Simulation summary

* (010)-oriented β-Ga$_2$O$_3$ with a hydroxylated surface (terminal OH: 5.8 × 10¹⁴ cm⁻², bridging OH: 5.8 × 10¹⁴ cm⁻²), Ga atom (in CH3Ga; bonded to C, and to 4 O of the surface) of the adsorbed product of the step O-H* + O-GaMe2* → (O)2GaMe* + CH4 (earlier: GaMe3 binds at O-H and loses Me as CH4), surface coverage 0.73 nm⁻²: r2SCAN ΔSCF on r2SCAN+rVV10 geometries (remark: not checked against measurements; the product may have lower forms) XPS shift ΔE$_B$ of Ga 2p3/2 relative to Ga with 3 C neighbours in trimethylgallium vapour -1.01 eV, initial-state Ga 2p3/2 binding energy shift vs. Ga bonded to 3 C in gas-phase GaMe3 -0.28 eV, final-state relaxation contribution to the Ga 2p3/2 XPS shift relative to Ga bonded to 3 C in the gas-phase GaMe3 molecule -0.73 eV
* bare GaN(10-10), surface Ga atom (bonded to 3 N, and to O of the adsorbate; level with the adsorbate-free surface's top heavy atom) beside intact adsorbed CoCp(CO)2, coverage 1.01 per nm²: HSE06 ΔSCF on r2SCAN+rVV10 geometries (remark: its lab check passed, but had no case like this) Ga 2p3/2 binding energy shift relative to the substrate peak 0.56 eV